With r2SCAN+rVV10, we obtain for Sr2Ni2Sn2N (#12) a V/N of 21 A^3/atom.

Calculations on Mg2MnI6 (#162) with SCAN+rVV10 yield a V/N of 34 A^3/atom.

Calculations on CrPt (P4/mmm) with DFT (PBEsol) yield a V/N of 13 A^3/atom.

With DFT (PBEsol), we obtain for ordered BeZnTe0.5S1.5 (#8) a V/N of 19 A^3/atom.

With hybrid DFT (HSE06), we obtain for Cs4Ga2H8ClF (#139) a V/N of 24 A^3/atom.

With DFT (PBEsol), we obtain for FeIrMnAl (#216) a V/N of 13 A^3/atom.

With hybrid DFT (HSE06), we obtain for TiRh3In2 (P4/mmm) a V/N of 16 A^3/atom.

Calculations on ordered Hf0.5Ti0.5V5 (#12) with hybrid DFT (HSE06) yield a V/N of 14 A^3/atom.